Calculated properties

formula	symmetry	case	method	remark	highest Γ-point phonon frequency [cm^-1]
Sn2Bi2STe4	R3m	-	r2SCAN+rVV10	without LO-TO splitting	201
L21 TaNi2Al	-	-	BLYP	without LO-TO splitting	257
PdGaO2	P63/mmc	-	SevenNet-l3i5 (machine-learned potential)	without LO-TO splitting	698
MgZn3Se4	P-43m	-	vdW-DF3-opt2	without LO-TO splitting	298
Zr3C	Immm	-	SevenNet-0 (machine-learned potential)	without LO-TO splitting	533
WRu3C4	R3m	-	SevenNet-l3i5 (machine-learned potential)	without LO-TO splitting	610
Ti2N	P-3m1	shear strain of +1.2% between the [11-20] and [1-100] directions	MACE-MPA-0 (machine-learned potential)	without LO-TO splitting	499
AgIn2PSe2	I-4m2	biaxially strained by -0.5% in the (001) plane	PET-MAD-S 1.6 (machine-learned potential)	without LO-TO splitting	312
CsRbLi2Hg2S4	Cmm2	-	PBEsol	without LO-TO splitting	386
PF5	P63/mmc	under 1 GPa pressure	vdW-DF2	without LO-TO splitting	896
Sr2IrH5	I4mm	-	HSE06	without LO-TO splitting	2000
Cd4Hg2S4TeSe	P1	-	r²SCAN	without LO-TO splitting	281
SrPb2O2Br2	C2/m	in the unit cell of SrPb2O2Cl2	r2SCAN+rVV10	without LO-TO splitting	426
LaFBrI	R3m	-	BEEF-vdW	without LO-TO splitting	260
Ca2Au2AsP	P3m1	shear strain of +5.4% between the [0001] and [11-20] directions	r²SCAN	without LO-TO splitting	227
Mg2ZnSTe2	Imm2	-	r²SCAN	without LO-TO splitting	324
hexagonal InFeO3	-	under 6 GPa pressure	r²SCAN	not the ground state; without LO-TO splitting	675
HfThI8	I-4m2	-	HSE06	without LO-TO splitting	159
LiYCl4	C2/m	ε = +2% along [010], all other strain components zero	r2SCAN+D3(BJ)	without LO-TO splitting	308
BaMgSe2	Cmcm	in the unit cell of BaMgS2	HSE06	without LO-TO splitting	369
CeCuOTe	P4/nmm	-	MACE-MPA-0 (machine-learned potential)	without LO-TO splitting	334
Pb3ZnS4	Amm2	-	MACE-MPA-0 (machine-learned potential)	without LO-TO splitting	273
ScGe2	Cmcm	-	HSE12s	without LO-TO splitting	282
BaCu2O3	Cmmm	-	r²SCAN	without LO-TO splitting	603
TiSe	P63/mmc	+1% [0001] uniaxial strain	PET-OMAD-S (machine-learned potential)	without LO-TO splitting	279
Fe3Ge	Pm-3n	-	SevenNet-l3i5 (machine-learned potential)	without LO-TO splitting	310
SrTa2O6	P4/mmm	-	MACE-MPA-0 (machine-learned potential)	without LO-TO splitting	905
Ta4Au	I4/m	biaxially strained by +1% in the (110) plane	PBEsol	without LO-TO splitting	182
dehydroxylated pyrophyllite (Al2Si4O11)	P-1	biaxially strained by +1.5% in the (001) plane	rVV10	without LO-TO splitting	1054
Ag2Te2Se	C2/m	shear strain of +1.2% between the [100] and [010] directions	r²SCAN	without LO-TO splitting	188
Al3P2As	P-4m2	-	PET-OMat-S (machine-learned potential)	without LO-TO splitting	461
La3As2O	Immm	-	SevenNet-0 (machine-learned potential)	without LO-TO splitting	186